- (001) SnS$_{2}$ surface [Fd$\bar{3}$m], 10.4 Å film: DFT (PBEsol) avg. NN distance r$_{NN}$ 2.525 angstrom, distance between the top and bottom atomic planes of the slab 8.258 angstrom, smallest interatomic separation 2.467 angstrom
- (111) Si surface, 9.4 Å film, hydrogen-capped: HSE06@PBE electron affinity χ 3.41 eV
- (11$\bar{2}$0) AlInAsP surface [P3m1], 8.2 Å film: HSE06@PBE computed smallest direct gap 2.412 eV
- (11$\bar{2}$0) SnPbSSe surface [R3m], 4.2 Å film: PET-OMAD-S (machine-learned potential) E$_{surf}$ 0.23 J/m^2
- corundum-type In2O3 [R-3c], (0001) surface, 7.4 Å film: PET-MAD-S 1.6 (machine-learned potential) E$_{surf}$ 1.32 J/m^2
- PtSTe [P3m1], (11-20) surface, 9.6 Å film: PBE+rVV10L (remark: doubtful: it includes the strain energy of another functional's geometry) E$_{surf}$ 1.08 J/m^2
- GaScYN$_{3}$ [P3m1], Cd$_\text{Ga}$ center, 1 in 4: HSE06 hybrid DFT (remark: doubtful) total spin magnetic moment of the cell 0.491 μB, largest single-site spin moment (m$_{max}$) 0.057 μB
- Al2Ga3As3Sb2 [R3m]: DFT (PBE) average volume per atom 26.2 Å^3/atom
- (001) Ti$_{2}$FeS$_{2}$Se$_{2}$ surface [C2/m], 5.2 Å film: DFT (PBEsol) (remark: doubtful) vacuum work function 4.95 eV
- Ta$_{3}$Se$_{2}$S$_{2}$ [Cm]: MACE-MPA-0 (machine-learned potential) average volume per atom 18.5 Å^3/atom
- Zn4GeSiO8 [I-4]: DFT (PBE) computed largest E$_{g}$ near the Fermi energy 2.393 eV, computed electronic gap between occupied and empty levels 2.393 eV
- Zr$_{2}$VTaC$_{2}$N$_{2}$ [Pm]: DFT (PBE) net spin moment 0.12 μB per atom
- CaBaHf₂O₆ [No. 38]: DFT (PBEsol) formation energy -3.46 eV/atom
- NiPtTe$_{2}$ [R3m], neutral Ni$_\text{Pt}$ center, under +1.5% of biaxial strain in the (0001) plane, 28-atom cell, from the pure elements: DFT (PBE) (remark: doubtful: it includes the strain energy of another functional's geometry) E$_{f}$ 0.32 eV
- dhcp Al, under +2% of biaxial strain in the (0001) plane: DFT (PBEsol) N(E) within ~0.4 eV of E$_{F}$ 0.412 states/eV per atom
- (10$\bar{1}$1) AlB2-type ScB$_{2}$ surface, 10.7 Å film: BLYP N(E) within ~0.2 eV of E$_{F}$ 0.344 states/eV per atom
- (0001) rhombohedral Sb surface, 14.7 Å film: PBE+D4 (remark: doubtful: it includes the strain energy of another functional's geometry) E$_{surf}$ 0.39 J/m^2
- PdSeS [Pca21], (010) surface, 17.1 Å film: SCAN (remark: doubtful: it includes the strain energy of another functional's geometry) E$_{surf}$ 0.89 J/m^2
- Co$_{3}$SeSi$_{2}$S [R3m], neutral Si$_\text{S}$ center, 28-atom cell: DFT (PBEsol) mean outward NN displacement Δr around the defect 0.026 angstrom, maximum host-atom displacement 0.128 angstrom
- (100) SnFeAs surface [Pmn2$_{1}$], 7.5 Å film: DFT (PBEsol) (remark: doubtful) N(E) within ~0.2 eV of E$_{F}$ 0.555 states/eV per atom
- Mo$_{2}$W$_{2}$Se$_{6}$TeS [P3m1]: PBE+D3(BJ) (remark: doubtful: the cell and its end members may not have kept one structure) energy of mixing ΔE$_{mix}$ (reference states: WMoSe$_{3}$Te and WMoSe$_{3}$S, both in space group P3m1) 5.756 meV per atom
- Ge$_{3}$Si$_{3}$N$_{8}$ [Pm], C$_\text{N}$ center (site 6 of 8), 1 in 16: DFT (PBEsol) total spin magnetic moment of the cell 1 μB, largest single-site spin moment (m$_{max}$) 0.345 μB
- GaSb, Ge$_\text{Ga}$ center, 25% Ge: DFT (PBEsol) cell length a 6.169 angstrom, avg. dopant–NN distance (4 neighbors) 2.715 angstrom, lattice volume change on a per-atom basis 2.747 %
- NaLiSrGeS4 [I-4]: r2SCAN meta-GGA average volume per atom 22.3 Å^3/atom
- In₂GaAlSb₄ [No. 160]: DFT (PBE) (remark: doubtful) Voigt–Reuss–Hill shear modulus 20.29 GPa, Hill-averaged Young's modulus 52.22 GPa, stiffness matrix element C11 69.84 GPa, stiffness matrix element C12 30.96 GPa, stiffness matrix element C13 21.39 GPa, stiffness matrix element C33 81.06 GPa
- Sn$_{3}$Ti$_{2}$S$_{10}$ [C2/m], isolated sheet, 1 layer: MACE-MPA-0+D3(BJ) (machine-learned potential) energy of cleavage 0.45 J/m^2
- alpha-MoTe$_{2}$, isolated sheet, 1 layer: rev-vdW-DF2 electron effective mass 0.58 m_e
- RuSeTe [Pmn21], (100) surface, 3.9 Å film: DFT (PBE) avg. NN distance r$_{NN}$ 2.403 angstrom, distance between the top and bottom atomic planes of the slab 2.716 angstrom, smallest interatomic separation 2.342 angstrom
- Mg3Zn2O5 [R-3m], neutral Mg vacancy (site 2 of 2), 40-atom cell: r2SCAN+D3(BJ)-ATM total spin magnetic moment of the cell 1.948 μB, largest single-site spin moment (m$_{max}$) 0.173 μB
- ScIn3N4 [Pm], C substituting for N (site 3 of 4), 6.25% C: DFT (PBEsol) total spin magnetic moment of the cell 0.913 μB, largest single-site spin moment (m$_{max}$) 0.178 μB
- Sn3GeO8 [Cmmm], Ga substituting for Sn (site 2 of 2), 1 in 6: DFT (PBEsol) cell length a 6.583 angstrom, unit cell dimension b 6.608 angstrom, cell length c 6.228 angstrom, avg. dopant–NN distance (6 neighbors) 2.008 angstrom, lattice volume change on a per-atom basis -1.700 %
- MgZnO2 [P3m1], (11-20) surface, 9.8 Å film: r2SCAN meta-GGA avg. NN distance r$_{NN}$ 1.928 angstrom, distance between the top and bottom atomic planes of the slab 8.211 angstrom, smallest interatomic separation 1.871 angstrom